Calculated properties

| formula | symmetry | system | functional | remark | substitution energy [eV] |
|---|---|---|---|---|---|
| Mg3TiNi4 | P4/mmm | Fe substituting for Ni (9-fold site), 1 in 16 | r2SCAN | doubtful | 0.82 |
| hexagonal GaO$_{3}$Y | P6$_{3}$cm, no. 185 | phosphorus on the oxygen site (site 3 of 4), 1 out of 18 | r2SCAN | - | 7.43 |
| BaF$_{4}$H$_{2}$O$_{2}$Te | Pmn2$_{1}$, no. 31 | aluminum on the tellurium site, 1 out of 4 | r2SCAN+D3(BJ) | doubtful: it includes the strain energy of another functional's geometry | -3.79 |
| NbPt$_{2}$ | Immm, no. 71 | antimony on the niobium site, 1 out of 9 | BEEF-vdW | doubtful: it includes the strain energy of another functional's geometry | 2.03 |
| CoFeSb$_{2}$Ti$_{2}$ | P$\bar{4}$m2, no. 115 | tungsten on the titanium site, 1 out of 8 | PBEsol | - | 0.69 |
| Hf$_{2}$SeTe$_{5}$Zr | P3m1, no. 156 | niobium on the hafnium site (next to 6 Te), 1 out of 8 | r2SCAN+D3(BJ) | - | 1.71 |
| Ge$_{4}$Ir$_{3}$Pt | Pm, no. 6 | ruthenium on the iridium site (site 1 of 3), 1 out of 12 | r2SCAN | - | 0.45 |
| ordered Sn$_{0.2}$Ge$_{0.8}$S$_{0.4}$Te$_{0.6}$ | Cm, no. 8 | selenium on the sulfur site (3-fold site), 1 out of 6 | HSE06 | doubtful: the cells may differ in a second way, such as a distortion that only some of them made, so their differences needn't come from the stated change | -0.25 |
| L12 Co$_{3}$V | - | rhenium on the vanadium site, 1 out of 8 | optPBE-vdW | doubtful: it includes the strain energy of another functional's geometry | 0.77 |
| chalcopyrite zinc tin arsenide | I$\bar{4}$2d, no. 122 | germanium on the zinc site, 1 out of 8 | OFR2 | doubtful: it includes the strain energy of another functional's geometry | 1.76 |
| ordered Sn$_{0.25}$Ge$_{0.5}$Si$_{0.25}$Se$_{2}$ | P2, no. 3 | gallium on the germanium site (site 2 of 2), 1 out of 8 | MACE-MPA-0 (machine-learned potential) | - | -0.43 |
| La$_{2}$Sn$_{5}$ | P2/m, no. 10 | hafnium on the lanthanum site (12-fold site), 1 out of 8 | PET-OMAD-S (machine-learned potential) | - | 1.90 |
| Sn3Ge2 | F222 | Si substituting for Sn (site 2 of 3), 1 in 18 | r2SCAN+SOC | doubtful: it includes the strain energy of another functional's geometry | 0.23 |
| AuMg$_{3}$Pt$_{12}$ | P4/mmm, no. 123 | zinc on the magnesium site (site 1 of 2), 1 out of 6 | r2SCAN | - | 1.05 |
| molybdenum mononitride | P6$_{3}$/mmc, no. 194 | silver on the molybdenum site (site 2 of 2), 1 out of 16 | PBEsol | - | 4.44 |
| GeMn$_{2}$Pt | P4/mmm, no. 123 | zinc on the germanium site, 1 out of 8 | PET-OMat-S (machine-learned potential) | - | 0.15 |